{"compound": "reaction Ru(chd)(CO)3* → Ru(CO)3* + chd* on Ru(0001) precovered with 1.3 chd per nm²", "system": "1.59 nm² cell, chd: 1,3-cyclohexadiene", "method": "r2SCAN+rVV10//rev-vdW-DF2", "remark": "the same calculation in rev-vdW-DF2 missed its lab check on clean surfaces' barriers; the search may have missed a lower arrangement of the layer; the clean surface's value is doubtful", "energy of the transition state less that on the clean surface, both relative to the gas [eV]": -0.17}
{"compound": "densified amorphous SiO2", "system": "one Ne atom, at one cell's bottleneck, in a ring of 10 Si and 10 O atoms, centred 1.84 Å from the nearest atom of the undisturbed glass, closest contact Ne to O 2.28 Å, at the transition state", "method": "r2SCAN+rVV10", "remark": "the glass is a bond-switching model", "Bader charge of Ne [e]": -0.03, "largest displacement of an atom of the glass [Å]": 0.45, "strain energy of the glass [eV]": 0.35}
{"compound": "hydroxylated anatase TiO2(001) surface (4.7 terminal OH/nm²)", "system": "Ti atom (in C4H12N2Ti; bonded to 2 N, and to 3 O of the surface) of the adsorbed product of the step O-H* + O-Ti(NMe2)3* → (O)2Ti(NMe2)2* + HNMe2 (earlier: Ti(NMe2)4 binds at O-H and loses NMe2 as HNMe2), coverage 0.78 per nm²", "method": "r2SCAN ΔSCF on r2SCAN+rVV10 geometries", "remark": "not checked against measurements; the real surface's full reconstruction is left out; the product may have lower forms; less sure for a transition metal in a compound", "core-level Ti 2p3/2 binding-energy shift (relative to Ti bonded to 4 N in gaseous Ti(NMe2)4) [eV]": 1.77, "initial-state part of the Ti 2p3/2 shift (relative to Ti bonded to 4 N in gaseous Ti(NMe2)4) [eV]": 2.78, "final-state (screening) part of the Ti 2p3/2 shift (relative to Ti bonded to 4 N in gaseous Ti(NMe2)4) [eV]": -1.01}
{"compound": "CO adsorbate on a clean CoSi2(111) substrate ending in a Si/Co/Si trilayer", "system": "coverage 0.91 per nm², intact", "method": "r2SCAN+rVV10", "shortest bond from adsorbate C to surface Co [Å]": 1.74, "largest change in C-O bond length on adsorption [Å]": 0.026}
{"compound": "bare Pt(111)", "system": "one impact of a neutral 6.8 eV Xe atom, incident at 30° from the normal, on a line that passes 1.38 Å from Pt at the top and 1.12 Å from Pt at the top, slab at 0 K, depths below the host's highest atom, negative above it", "method": "r2SCAN molecular dynamics", "remark": "one trajectory, not a mean", "kinetic energy of the slab (at 123.2 fs) [eV]": 1.92, "kinetic energy of the slab (at 153.2 fs) [eV]": 1.47, "kinetic energy of the slab (at 212.2 fs) [eV]": 1.13, "kinetic energy of the slab (at 241.1 fs) [eV]": 1.22, "kinetic energy of the slab (at 270.2 fs) [eV]": 1.26, "kinetic energy of the slab (at 328.8 fs) [eV]": 1.77}
{"compound": "O-site N dopant in amorphous InGaZnO (In/Ga/Zn = 3/2/1)", "system": "mean over sites", "method": "r²SCAN", "remark": "a learned potential made the glass; not checked against measurements, and a related check on crystals missed; a single hole may be bound too weakly", "transition level below conduction band (+1/0) [eV]": 0.78, "transition level below conduction band (0/-1) [eV]": 0.57, "transition level above valence band (+1/0) [eV]": 0.55, "transition level above valence band (0/-1) [eV]": 0.77}
{"compound": "AlB2-type B2Nb", "space_group": "P6/mmm", "method": "r2SCAN + spin-orbit coupling", "remark": "not checked against measurements", "Fermi surface area summed over both spins [Å⁻²]": 50.5, "mean Fermi velocity [×10⁵ m/s]": 9.21, "density of states at the Fermi level [states/(eV atom)]": 0.332}
{"compound": "the gas-phase dissociative ionization e⁻ + InMe2(OMe) → InMe(OMe) + CH3⁺ + 2 e⁻", "method": "ωB97M-V//ωB97X-D3(BJ)", "remark": "not checked against measurements", "thermochemical threshold energy at 0 K [eV]": 12.41}
{"compound": "one Ca atom on free-standing monolayer 1H-MoS2 with O in place of one S of the upper face", "system": "where it lands from above", "method": "r2SCAN+rVV10", "Bader charge of Ca [e]": 1.58, "shortest Ca-O distance [Å]": 2.08, "shortest Ca-S distance [Å]": 2.71, "shortest Ca-Mo distance [Å]": 3.32}
{"compound": "Pt(MeCp)Me3 adsorbed on bare Ge(100), with buckled dimers (p(2×2))", "system": "coverage 0.78 per nm², intact", "method": "rev-vdW-DF2//r2SCAN+rVV10", "remark": "the same calculation in r2SCAN+rVV10 missed its lab check; partly dissociated, with a bond stretched by over 18%; at best metastable, as a reacted form is lower in r2SCAN+rVV10", "adsorption energy (negative if bound) [eV]": -1.33}
{"compound": "(-111)-oriented monoclinic HfO2 after surface hydroxylation (2.3 × 10¹⁴ terminal and 2.3 × 10¹⁴ bridging OH groups/cm²)", "system": "surface O atom (bonded to 3 Hf, and to Ta of the adsorbate; 1.0 Å below the adsorbate-free surface's top heavy atom) beside the adsorbed product of the step O-H* + TaCl5 → O-TaCl4* + HCl, coverage 0.76 per nm²", "method": "PBEsol ΔSCF on r2SCAN+rVV10 geometries", "remark": "its lab check passed, but had no case like this; the product may have lower forms", "core-level O 1s binding energy (from the vacuum level of the adsorbate-free surface, calibrated to one measured line) [eV]": 535.61, "core-level O 1s binding-energy shift (relative to the substrate's own line) [eV]": 0.26}
{"compound": "bare TiN(100) slab", "system": "reaction Hthd → thd* + H* (by O-H scission, with the H going to the surface's N; Hthd = 2,2,6,6-tetramethyl-3,5-heptanedione (enol)), 1.78 nm² cell, gas at 10 Pa", "method": "transition-state theory on rev-vdW-DF2//r2SCAN+rVV10", "remark": "this method missed its lab check on sticking probabilities; a structure isn't fully relaxed; the path was followed in a higher electronic state; the product can fall back, so it assumes a further step that takes 1 s", "log10 of the net rate per site in s⁻¹, ignoring competing reactions (150 °C)": -0.9, "log10 of the net rate per site in s⁻¹, ignoring competing reactions (250 °C)": -0.4, "log10 of the net rate per site in s⁻¹, ignoring competing reactions (350 °C)": -1.3, "log10 of the net rate per site in s⁻¹, ignoring competing reactions (450 °C)": -3.0}
{"compound": "Ti(0001) with a terrace Cl coverage of 3.4 nm⁻²", "system": "etch step *TiCl + *Cl → TiCl2(g) (the Ti is an adatom, and takes Cl from the terrace), 1.19 nm² cell", "method": "RPBE//r2SCAN+rVV10", "remark": "not checked against measurements; its electronic state is in doubt; r2SCAN+rVV10's magnetism here may be an artefact; the open-shell product is less sure", "reaction energy (to the separated products) [eV]": 3.46, "desorption energy of the gaseous product [eV]": 3.52, "desorption energy of the gaseous product (from its lowest adsorbed form found) [eV]": 3.64}
{"compound": "clean (10-10) surface of GaN", "system": "Mo atom (in ClMoO2; bonded to 2 O and Cl, and to 2 N and Ga of the surface) of the adsorbed product of the step MoO2Cl2 → MoO2Cl* + Cl*, coverage 1.01 per nm²", "method": "r2SCAN on r2SCAN+rVV10 geometries", "remark": "the product may have lower forms", "Bader charge of Mo (ground state) [e]": 2.46}
{"compound": "aqueous-phase rupture of the Sn–O linkage by HCl in a tin-oxo photoresist modeled as the cluster Sn(CH3)(OH)2-OSn(OH)2CH3", "system": "3 further explicit waters, etchant at 1 mol/L, its parts already together, a path on which the metal first binds the new group", "method": "PBE0-D3(BJ)/SMD//B3LYP-D4", "remark": "this method missed its lab check; the change with temperature is unreliable; the metal has fewer neighbors than in many solids, so may react far more easily than its film; the metal may hold too few waters; ωB97M-V's barriers on metals are below measured ones; forms with a further bridge, which can be much lower, were left out", "log10 of the Eyring rate per bond in s⁻¹ (80 °C, 1 mol/L of preassociated etchant)": 9.3}
{"compound": "SiO2-covered 4H-SiC(1-100)", "system": "C atom (bonded to 4 Si at 1.88 to 1.89 Å; 6.4 Å into the 4H-SiC from the interface) in a stack", "method": "HSE06 ΔSCF", "remark": "atoms' shifts narrowly missed their lab check; one small model of the interface", "core-level C 1s binding-energy shift (relative to the mean line inside the 4H-SiC) [eV]": -0.01}
{"compound": "Σ89 (850)[001] symmetric tilt grain boundary in fcc Ir", "method": "r²SCAN", "radius of the largest interstitial hole, to the nearest nucleus [Å]": 2.26}
{"compound": "cubic AlOs", "space_group": "Pm-3m", "system": "F_i migration", "method": "r2SCAN+rVV10 + harmonic transition-state theory on rescaled r2SCAN geometries and vibrations", "remark": "not checked against measurements; most of the impurity would be trapped at vacancies, so a measured diffusivity would be lower", "log10 of the diffusivity in m²/s (100 °C)": -12.9, "log10 of the diffusivity in m²/s (400 °C)": -10.3, "log10 of the diffusivity in m²/s (800 °C)": -9.1, "activation energy of diffusion (Arrhenius slope at 400 °C) [eV]": 0.43, "log10 of the diffusion prefactor D0 in m²/s (400 °C)": -7.1}
{"compound": "gas-phase reaction MnCp2 + H2O → MnCp(OH) + CpH", "method": "ωB97M-V//PBE0-D3(BJ)", "remark": "not checked against measurements; a ground state's spin is unsure", "reaction enthalpy at 298 K [kJ/mol]": 39.9, "Gibbs energy of reaction at 298 K and 1 bar [kJ/mol]": 31, "Gibbs energy of reaction at 500 K and 1 bar [kJ/mol]": 24, "Gibbs energy of reaction at 700 K and 1 bar [kJ/mol]": 17}
{"compound": "dissociative attachment reaction e⁻ + [AlH3]2(g) → AlH3⁻(g) + AlH3(g)", "method": "B2GP-PLYP-D3(BJ)//ωB97X-D3(BJ)", "remark": "not checked against measurements", "thermochemical threshold energy at 0 K [eV]": 1.17}
{"compound": "gas-phase reaction Fe(EtCp)2 → Fe(EtCp) + EtCp", "method": "a collision-limit estimate on ωB97M-V//PBE0-D3(BJ)", "remark": "not checked against measurements; unsure, as CCSD(T) disagrees; a ground state's spin is unsure", "log10 of an upper bound on the high-pressure rate constant in s⁻¹ (200 °C)": -23.9, "log10 of an upper bound on the high-pressure rate constant in s⁻¹ (300 °C)": -15.8, "log10 of an upper bound on the high-pressure rate constant in s⁻¹ (400 °C)": -10.1}
{"compound": "bare NiAl(110)", "system": "O atom (bonded to 2 Al and Ni of the surface) of reacted N2O (split into N2 (on Ni) and O (on Al and Ni)), coverage 1.08 per nm²", "method": "r2SCAN ΔSCF on r2SCAN+rVV10 geometries", "remark": "not checked against measurements; other products may be lower", "core-level O 1s binding-energy shift (relative to O bonded to N in gaseous N2O, after adding the adsorbate-free surface's work function) [eV]": -7.19, "initial-state part of the O 1s shift (relative to O bonded to N in gaseous N2O, after adding the adsorbate-free surface's work function) [eV]": -2.48, "final-state (screening) part of the O 1s shift (relative to O bonded to N in gaseous N2O, after adding the adsorbate-free surface's work function) [eV]": -4.71}
{"compound": "near-interfacial V_O defect with one N atom added, a-Al2O3 on a-InGaZnO4", "system": "2.0 Å into the amorphous Al2O3 from interface 2", "method": "HSE06", "remark": "one site in one model; a lower structure may be missing; its depth differs with its charge; not checked against measurements", "binding energy (positive if bound) relative to a free N atom (charge +2 before and after) [eV]": 1.08, "binding energy (positive if bound) relative to a free N atom (Fermi level at the VBM of amorphous InGaZnO4) [eV]": 1.60, "binding energy (positive if bound) relative to a free N atom (Fermi level at mid-gap of amorphous InGaZnO4) [eV]": 1.08}
{"compound": "layered hexagonal AlN (layers constrained to be planar) with 8.33% of all cations replaced by B, exclusively in alternate basal planes", "system": "stress-free, Al44B4N48 cell", "method": "r2SCAN+rVV10", "effective coordination number of Al": 4.4, "mean bond length of Al [Å]": 1.929, "effective coordination number of B": 3.2, "mean bond length of B [Å]": 1.561, "effective coordination number of N": 3.9, "mean bond length of N [Å]": 1.853}
{"compound": "tetragonal ordered Ge0.25Si0.75", "space_group": "P-4m2", "system": "interstitial Al atom, an ordered alloy, with the pure elements as reservoirs", "method": "rev-vdW-DF2 with HSE06 band edges", "remark": "a lower state may be missing; not checked against measurements", "formation energy with Fermi level in mid gap [eV]": 2.48, "most stable charge with Fermi level in mid gap [e]": 1}
{"compound": "Sr4Ti3O10 (Ruddlesden-Popper)", "system": "(001) film at +3% biaxial strain, space group Aea2", "method": "r2SCAN+rVV10", "remark": "not checked against measurements; the Ruddlesden-Popper cell can't hold tilts that may lower it", "strain energy relative to the stress-free cell [meV per formula unit]": 294.6, "mean in-plane stress (positive if tensile) [GPa]": 6.0}
{"compound": "Zn at an Ta site in a-Ta4N5", "system": "mean over sites", "method": "r²SCAN", "remark": "not checked against measurements; a learned potential made the glass; only 1 site gave a value; sites were chosen for an easy hop of the host's atom", "barrier to hop into a neighbouring Ta vacancy [eV]": 0.41, "activation energy of the vacancy hop relative to Ta's own (barrier difference less binding) [eV]": -0.48}
{"compound": "OH-terminated amorphous Al2O3 (7.2 OH nm⁻²)", "system": "reaction Mo(CO)6 → Mo(CO)5* + CO at a full inhibitor layer of butylamine (bound by BuNH2 + OH* → C4H10N* + H2O; 3.6 per nm²), less one molecule per cell,, 1.11 nm² cell", "method": "rev-vdW-DF2//r2SCAN+rVV10", "remark": "not checked against measurements; an unconfirmed saddle; one patch of a glass that a learned potential made; the slab has a lower form", "transition-state energy (relative to the separated reactants) [eV]": 0.61, "activation barrier (from the adsorbed state) [eV]": 1.14}
{"compound": "cation–anion co-doped tetragonal ZrO2 (P42/nmc) with Al on 12.5% of cation sites and F on 6.25% of anion sites", "system": "stress-free, one quasi-random Zr28Al4O60F4 cell", "method": "r2SCAN+rVV10", "remark": "not checked against measurements; the tetragonal cell is distorted, and is tetragonal only on average", "Hill bulk modulus [GPa]": 192, "Hill shear modulus [GPa]": 62}
{"compound": "slab model of the orthorhombic Pca21 Hf0.5Zr0.5O2 (011) surface (free-standing, 8 cation layers)", "system": "polar axis c, Hf and Zr in alternate planes, with 1 × (NH2⁻ added on the positive face and H⁺ added on the negative face) per 37 Å² cell", "method": "r2SCAN+rVV10", "remark": "not checked against measurements", "polar displacement in the film's middle as a share of the bulk's (along the bulk's direction) [%]": 106, "polar displacement of the cations relative to the anions in the film's middle (in-plane magnitude) [Å]": 0.216, "polar displacement of the cations relative to the anions in the film's middle (toward the positive face) [Å]": 0.218}
{"compound": "Co/Si-terminated CoSi(100) with adsorbed cyclo-CH(SiH3)CHCHCHCH", "method": "RPBE//rev-vdW-DF2", "remark": "the same calculation in rev-vdW-DF2 missed its lab check; some starts fell apart, so it may be short-lived", "adsorption energy (negative if bound) [eV]": -0.73, "formation energy (against SiH4(g), CH4(g) and H2(g)) [eV]": 5.95}
{"compound": "neutral Zn atom interacting with a neutral Re atom in vacuum", "system": "lowest electronic state found, positive if the Re end is positive", "method": "scalar-relativistic r2SCAN", "dipole moment (0.35 Å apart) [D]": -0.64, "dipole moment (0.4 Å apart) [D]": 0.95, "dipole moment (0.45 Å apart) [D]": 2.12, "dipole moment (0.5 Å apart) [D]": 3.43, "dipole moment (0.6 Å apart) [D]": 4.57, "dipole moment (0.7 Å apart) [D]": 4.02}